Simulation summary

SrZrBi$_2$ in R$\bar{3}$m; DFT (PBEsol); E$_f$ -0.6 eV atom⁻¹
TiV$_2$NbSe$_8$ in Cmm2; DFT (PBEsol); E$_f$ -0.7 eV atom⁻¹
CaCu2Ge2 in I4/mmm; DFT (PBEsol); E$_f$ -0.4 eV atom⁻¹
ZrTi7Si8 in Amm2; DFT (PBE) (remark: doubtful: it includes the strain energy of another functional's geometry); E$_f$ -0.5 eV atom⁻¹